When Ru2IrCo2 [Cm, No. 8] is calculated with HSE06 hybrid DFT, the net magnetic moment is 1.16 μB per atom.

When the (100) LiVF4 surface [Cmmm, No. 65] (9.6 Å thick film) is calculated with DFT (PBEsol), the net magnetic moment is 0.33 μB per atom.

When the (11-20) InMnGaF6 surface [P312, No. 149] (8.1 Å thick film) is calculated with HISS, the net magnetic moment is 0.56 μB per atom.

When the (110) surface of NiTeO4 [Imma] (4.3 Å film) is calculated with HSE06 hybrid DFT (remark: not the ground state), the net magnetic moment is 0.33 μB per atom.

When the (10-10) GdPdIn surface [P-62m, No. 189] (6.6 Å thick film) is calculated with DFT (PBEsol), the net magnetic moment is 2.44 μB per atom.

When the (110) FeIr2Ni8 surface [C2/m, No. 12] (3.4 Å thick film) is calculated with HSE06 hybrid DFT, the net magnetic moment is 1.20 μB per atom.

When U4Pd3PtAu16 [P-43m] is calculated with r2SCAN meta-GGA, the net magnetic moment is 0.45 μB per atom.

We ran HSE06 hybrid DFT on the (110) WMn2Ga surface [P4/mmm, No. 123] (8.4 Å thick film) and found that its net magnetic moment is 1.37 μB per atom.

When the (001) Co4InO8 surface [F-43m, No. 216] (4.1 Å thick film) is calculated with DFT (PBEsol), the net magnetic moment is 0.08 μB per atom.

We ran DFT (PBEsol) on the (010) Rb2P2MnS6 surface [P21/c, No. 14] (12.2 Å thick film) and found that its net magnetic moment is 0.45 μB per atom.

We ran DFT (PBEsol) on the (110) surface of CoPtCu [P4mm] (5.7 Å film) and found that its net magnetic moment is 0.70 μB per atom.

We ran rev-vdW-DF2 on NbCr2Se6 [C2/m, No. 12] and found that its net magnetic moment is 0.55 μB per atom.